## Cl diffusion along the coincident-site Cu(111)/TaN(0001) heterointerface (N-terminated, WC-type TaN), coincidence-site match of 4:3 surface cells, θ = 30°, TaN strain -0.6%, -0.6%
RPBE results
remark: the same calculation in r2SCAN missed its lab check; an idealized interface
vacancy-mediated migration barrier of substitutional Cl on Cu sites along [-101], as an Cl–vacancy pair: 0.67 eV
vacancy-mediated migration barrier of substitutional Cl on Cu sites along [1-21], as an Cl–vacancy pair: 0.67 eV